Computed values

rev-vdW-DF2 predicts that the formation of CH₃N(CH₂)NH₂* and H* from (CH₃)₂NNH₂* on the Mo(110) slab with EtCp preadsorbed at a surface density of 2.3 nm⁻² (cell cross-section 1.75 nm^2) (remark: this method missed its lab check on clean surfaces' barriers) has an Ea from the adsorbed reactant of 0.75 eV.
rev-vdW-DF2 gives SiF₃CH₃* → SiF₂CH₃* + F* on Pt(111) (remark: this method missed its lab check) an Ea from the adsorbed reactant of 1.23 eV and a TS energy vs. gas-phase reactant of 0.92 eV.
optB88-vdW//rev-vdW-DF2 predicts that the reaction Al(iPr-amd)(CH3)* → Al(iPr-amd)* + CH3* on Al/Cu-terminated η2-CuAl(001) (axes b < c < a) (iPr-amd: N,N'-diisopropylacetamidinate) (remark: the same calculation in rev-vdW-DF2 missed its lab check; the barrier may be far too high, as the path may not begin at the reactant's lowest pose) has an Ea from the adsorbed reactant of 1.24 eV.
optB88-vdW//rev-vdW-DF2 predicts that the reaction RhCl(CO)2* → RhCl(CO)* + CO* on Si-terminated MnP-type RhSi(011) (axes b < a < c) precovered with 7.6 I per nm² (cell cross-section 1.58 nm^2) (remark: the same calculation in rev-vdW-DF2 missed its lab check on clean surfaces' barriers; the layer rearranges into a higher form than its reference, and a lower one may exist) has an Ea from the adsorbed reactant of 1.37 eV and a TS energy vs. gas-phase reactant of -0.07 eV.
optB88-vdW//rev-vdW-DF2 predicts that the reaction SiBr3I* → SiBr2I* + Br* on Si-terminated HfSi(210) (axes b < c < a) (remark: the same calculation in rev-vdW-DF2 missed its lab check; an adsorbate has partly split; a pose with a barely broken bond is lower; a lower path, on which other bonds change too, may exist; the barrier may be too low, as DFT didn't follow the whole path; it probably has a faster way to split) has an Ea from the adsorbed reactant of 0.25 eV.
RPBE//rev-vdW-DF2 predicts that the dissociation of adsorbed RhCl₃ into adsorbed RhCl₂ and Cl on B-precovered Rh(111) (23.8 B atoms per nm²) (cell cross-section 1.01 nm^2) (remark: the surface itself rearranges; the layer rearranges into a lower form than its reference; an adsorbed state may be short-lived; it may split as it lands; the layer has a lower arrangement that the search missed; the saddle has no imaginary mode on a rigid slab; counts from the reactant's rearranged layer; the saddle is mainly another motion than the bond's breaking) has an Ea from the adsorbed reactant of 0.01 eV.
optB88-vdW//rev-vdW-DF2 predicts that the surface step Mo(PF₃)₅* → Mo(PF₃)₄* + PF₃* on molybdenum/silicon-terminated tetragonal MoSi₂(110) (remark: the same calculation in rev-vdW-DF2 missed its lab check; only an estimate, as no saddle converged) has an Ea from the adsorbed reactant of 0.16 eV.
RPBE//rev-vdW-DF2 predicts that the reaction Ni(CH3NC(CH3)NCH2)(Me-amd)* → Ni(Me-amd)* + CH3NC(CH3)NCH2* on Ni/Si-terminated NiSi(010) (axes b < a < c) (Me-amd: N,N'-dimethylacetamidinate) (remark: the surface itself rearranges; the path may rise further; may include a sideways shift of the top layer, which this method favours; only an estimate, as no saddle converged) has an Ea from the adsorbed reactant of 0.04 eV.
optB88-vdW//rev-vdW-DF2 predicts that the surface step CpIr(cod)* → CpIr(cyclo[CH₂CH₂CHCHCH₂CHCHCH])* + H* on the Ir(100) surface (cod: 1,5-cyclooctadiene) (remark: the same calculation in rev-vdW-DF2 missed its lab check) has an Ea from the adsorbed reactant of 0.67 eV and a TS energy vs. gas-phase reactant of -1.04 eV.
rev-vdW-DF2 predicts that decomposition of Zr(CH₃)Br₃* to ZrBr₃* + CH₃* on D0₂₃-structured (I4/mmm) ZrAl₃(110) with Al termination (remark: this method missed its lab check; the saddle has no imaginary mode on a rigid slab) has an Ea from the adsorbed reactant of 0.64 eV.
r²SCAN+rVV10//rev-vdW-DF2 gives the reaction TaCp2N* → TaCpN* + (Cp)* on N-terminated ε-TaN(10-11) (remark: the same calculation in rev-vdW-DF2 missed its lab check; an adsorbate's ring lies on the surface, and has nearly left its metal) an Ea from the adsorbed reactant of 0.27 eV.
rev-vdW-DF2 gives the reaction Ni(CH₂CHCH₂)₂* → Ni(CH₂CHCH₂)(CH₂CCH₂)* + H* on Ni-terminated δ-Ni₂Si(100) (axes b < a < c) precovered with 2.9 CH₂CHCH₂ per nm² (cell cross-section 1.05 nm^2) (remark: this method missed its lab check on clean surfaces' barriers; the layer rearranges into a higher form than its reference, and a lower one may exist) an Ea from the adsorbed reactant of 1.24 eV and a TS energy vs. gas-phase reactant of 0.39 eV.